According to HSE06 on r2SCAN geometries, an O atom (bonded to 2 In and 2 Ga; 2.83 Å from the defect) at an O vacancy holding one H (charge +1; as H on metal; the missing O was bonded to 1 In, 1 Ga and 1 Zn; nearest metals Ga at 1.7 Å, Zn at 2.1 Å, In at 2.3 Å, Zn at 2.8 Å and Zn at 3.0 Å) in amorphous-phase InGaZnO$_4$ (remark: such values missed their lab check; a learned potential made the glass) has a ¹⁷O QCC (C_Q) of 1.92 MHz.